Simulation summary

formula  space group  system  functional  remark  H_i acceptor level above the VBM [eV]  ionization energy of the deepest defect level, measured from the nearer band edge [eV]
rhombohedral InYSe2  R-3m, #166  H_{i}  a hydrogen-like model (on r2SCAN's band mass)  a hydrogen-like estimate  0.00  0.00
orthorhombic RbGeBr3  Pna21, #33  H_{i}  r2SCAN+rVV10, against HSE06's band edges  -  0.83  0.83